r2SCAN+rVV10 gives a bilayer of WSSe (S-W-Se from the bottom) on MoSe2 with its upper layer shifted 7/12 of the cell's long diagonal from AbA AcA stacking (sites lettered from the bottom, anions in capitals, strained to a common lattice, AbA BaB is at 1/3) (remark: not checked against measurements) a total energy referenced to the AbA BaB-stacked structure of 20.76 meV per unit cell, a spacing of the atomic planes bounding the van der Waals gap of 3.298 angstrom and a dipole potential step (upper vacuum relative to lower vacuum) of 662.1 mV. rev-vdW-DF2 gives a bilayer of MoSSe (S-Mo-Se from the bottom) on MoSSe (Se-Mo-S from the bottom) in AbA AcA stacking (stacking order: bottom → top, anions: uppercase) (remark: not checked against measurements; sensitive to the choice of valence shells) a total energy referenced to the AbA BaB-stacked structure of 71.68 meV per unit cell and a spacing of the atomic planes bounding the van der Waals gap of 3.589 angstrom. rev-vdW-DF2 in Quantum ESPRESSO on VASP's geometries predicts that an antiparallel bilayer of WSe2 midway between AbA BaB and AbA CbC stacking (stacking order: bottom → top, anions: uppercase) (remark: not checked against measurements; sensitive to the choice of valence shells) has a total energy referenced to the AbA BaB-stacked structure of 22.53 meV per unit cell. optB86b-vdW predicts that a bilayer of WSSe (S-W-Se from the bottom) on MoSSe (S-Mo-Se from the bottom) in AbA AcA stacking (registry given bottom first, anions in caps, strained to a shared lattice constant a) (remark: not checked against measurements; sensitive to the choice of valence shells) has a total energy referenced to the AbA BaB-stacked structure of 68.88 meV per unit cell and a spacing of the atomic planes bounding the van der Waals gap of 3.688 angstrom.